DFT results

formula  functional  calculated electronic band gap [eV]
zinc-blende titanium(IV) carbide  HSE06  1.15